According to RPBE//rev-vdW-DF2, the reaction Ru(cymene)(chd)(g) + 7 HCOOH(g) → Ru(s) + 14 CO(g) + 9 CH4(g) (chd: 1,3-cyclohexadiene, cymene: p-cymene) (remark: this method missed its lab check, putting depositions too far uphill) has an electronic energy of reaction of 4.77 eV, a Gibbs free energy change at 200 °C for gaseous reactants and products each at 1 bar of -7.57 eV, a Gibbs free energy change at 300 °C for gaseous reactants and products each at 1 bar of -9.85 eV and a Gibbs free energy change at 400 °C for gaseous reactants and products each at 1 bar of -12.10 eV.

At the optB88-vdW//rev-vdW-DF2 level, the reaction Pt(CH3)2(cod)(g) + SiCl4(g) → PtSi(s) + 2 CH2CHCCH(g) + 2 CH3(g) + 4 HCl(g) (cod: 1,5-cyclooctadiene) (remark: this method missed its lab check, putting depositions too far uphill) shows an electronic energy of reaction of 10.45 eV, a Gibbs free energy change at 200 °C for gaseous reactants and products each at 1 bar of 4.73 eV, a Gibbs free energy change at 300 °C for gaseous reactants and products each at 1 bar of 3.72 eV and a Gibbs free energy change at 400 °C for gaseous reactants and products each at 1 bar of 2.70 eV.

At the optB88-vdW//rev-vdW-DF2 level, the reaction WOF4(g) + 5 SiH2Cl2(g) → WSi2(s) + 2 SiF2(g) + SiO(g) + 10 HCl(g) (remark: this method missed its lab check, putting depositions too far uphill) shows an electronic energy of reaction of 8.65 eV, a Gibbs free energy change at 200 °C for gaseous reactants and products each at 1 bar of 3.96 eV, a Gibbs free energy change at 300 °C for gaseous reactants and products each at 1 bar of 3.04 eV and a Gibbs free energy change at 400 °C for gaseous reactants and products each at 1 bar of 2.13 eV.

According to optB88-vdW//rev-vdW-DF2, the deposition of MoSi₂(s) from MoBr₄(g) and 4 SiH₄(g), releasing 2 SiBr₂(g) and 8 H₂(g) (remark: this method missed its lab check, putting depositions too far uphill) has an electronic energy of reaction of -0.75 eV, a Gibbs free energy change at 200 °C for gaseous reactants and products each at 1 bar of -3.68 eV, a Gibbs free energy change at 300 °C for gaseous reactants and products each at 1 bar of -4.23 eV and a Gibbs free energy change at 400 °C for gaseous reactants and products each at 1 bar of -4.79 eV.

At the optB88-vdW//rev-vdW-DF2 level, the reaction MoCp(CO)2(NO)(g) + 6 O2(g) → Mo(s) + 7 CO2(g) + 5/2 H2(g) + NO(g) (remark: this method missed its lab check, putting depositions too far uphill) shows an electronic energy of reaction of -22.84 eV, a Gibbs free energy change at 200 °C for gaseous reactants and products each at 1 bar of -24.97 eV, a Gibbs free energy change at 300 °C for gaseous reactants and products each at 1 bar of -25.35 eV and a Gibbs free energy change at 400 °C for gaseous reactants and products each at 1 bar of -25.73 eV.

At the optB88-vdW//rev-vdW-DF2 level, the reaction CoCp2(g) + AlH(CH3)2(g) → CoAl(s) + 4 CH3CCH(g) + 1/2 H2(g) (remark: this method missed its lab check, putting depositions too far uphill) shows an electronic energy of reaction of 3.88 eV, a Gibbs free energy change at 200 °C for gaseous reactants and products each at 1 bar of 1.87 eV, a Gibbs free energy change at 300 °C for gaseous reactants and products each at 1 bar of 1.48 eV and a Gibbs free energy change at 400 °C for gaseous reactants and products each at 1 bar of 1.09 eV.

At the optB88-vdW//rev-vdW-DF2 level, the reaction 3 Ir(CH2CHCH2)3(g) + 5/2 Si2H6(g) → Ir3Si5(s) + 9 CH3CHCH2(g) + 3 H2(g) (remark: this method missed its lab check, putting depositions too far uphill) shows an electronic energy of reaction of -12.35 eV, a Gibbs free energy change at 200 °C for gaseous reactants and products each at 1 bar of -16.80 eV, a Gibbs free energy change at 300 °C for gaseous reactants and products each at 1 bar of -17.79 eV and a Gibbs free energy change at 400 °C for gaseous reactants and products each at 1 bar of -18.77 eV.

At the r²SCAN+rVV10//rev-vdW-DF2 level, the reaction Rh(C2H4)2(acac)(g) + 9 O2(g) → Rh(s) + 9 CO2(g) + 11/2 H2(g) + 2 H2O(g) (acac: acetylacetonate) (remark: this method missed its lab check, putting depositions too far uphill) shows an electronic energy of reaction of -34.94 eV, a Gibbs free energy change at 200 °C for gaseous reactants and products each at 1 bar of -39.32 eV, a Gibbs free energy change at 300 °C for gaseous reactants and products each at 1 bar of -40.07 eV and a Gibbs free energy change at 400 °C for gaseous reactants and products each at 1 bar of -40.83 eV.